First-principles data

| Crystal | Space group | System | Method | Result |
|---|---|---|---|---|
| rhombohedral ordered In<sub>0.5</sub>Al<sub>1.5</sub>O<sub>3</sub> | R3, #146 | N-on-O substitution (3-fold site), 4.17% N substitution | DFT-PBE | lattice constant a 5.006 Å; lattice constant c 13.46 Å; mean distance from the doped site to its 3 nearest neighbours 1.981 Å; change in volume per atom 0.631 % |
| ZrWN2 | P-6m2 | (11-20) surface, 5.5 Å film | DFT-PBEsol | surface energy 1.0 J/m2 |